Simulation summary

PbO (lead(II) oxide) [Pmn2$_{1}$, orthorhombic], (010) biaxial strain, ε = -0.75% | rev-vdW-DF2 | longest distance from O to its first shell of neighbours 2.432 Å | strain normal to the (010) plane 0.552 %
SiO$_{2}$ (silica) [C2/c, monoclinic], [010] axis strained uniaxially by -1.5% | DFT (PBEsol) | longest distance from O to its first shell of neighbours 1.623 Å | mean transverse strain -0.470 %
tantalum vanadium molybdenum oxide (TaVMoO$_{8}$) [Cm, monoclinic], at 2.5 GPa | r2SCAN meta-GGA | longest distance from O to its first shell of neighbours 2.102 Å | change in volume -1.625 %
sinoite (disilicon dinitride oxide), [100] axis strained uniaxially by -1% | DFT (PBE) | longest distance from O to its first shell of neighbours 1.635 Å | mean transverse strain 0.220 %
ZnIn$_{2}$O$_{4}$ (zinc indate) [Pnma, orthorhombic] | DFT (PBEsol) | longest distance from O to its first shell of neighbours 2.250 Å
magnesium cadmium zinc oxide (MgCdZn$_{2}$O$_{4}$) [Pmm2, orthorhombic], (100) biaxial strain, ε = -2% | DFT-LDA | longest distance from O to its first shell of neighbours 2.154 Å | strain normal to the (100) plane 2.217 %
cadmium tin oxide (CdSn$_{5}$O$_{6}$) [Cm, monoclinic], [100] axis strained uniaxially by +0.75% | PBE+D3(BJ) | longest distance from O to its first shell of neighbours 2.336 Å | mean transverse strain -0.102 %
O$_{5}$SbTa [Amm2, orthorhombic], [010] axis strained uniaxially by -1.6% | DFT (PBEsol) | longest distance from O to its first shell of neighbours 2.217 Å | mean transverse strain 0.407 %
HfSnO4 [Cmmm], -0.75% biaxial strain in the (001) plane | DFT (PBEsol) | longest distance from O to its first shell of neighbours 2.079 Å | strain normal to the (001) plane 0.509 %
cadmium zinc oxide (CdZn$_{5}$O$_{6}$) [Cm, monoclinic], (010) biaxial strain, ε = -4.5% | DFT (PBE) | longest distance from O to its first shell of neighbours 2.186 Å | strain normal to the (010) plane 5.478 %
HfO$_{2}$ (hafnium oxide) [Pca2$_{1}$, orthorhombic], [100] axis strained uniaxially by +2.4% | DFT (PBEsol) | longest distance from O to its first shell of neighbours 2.278 Å | mean transverse strain -0.568 %
BaTiO$_{3}$ (barium titanate) [Amm2, orthorhombic], at 9 GPa | DFT (PBE) | longest distance from O to its first shell of neighbours 1.982 Å | change in volume -7.252 %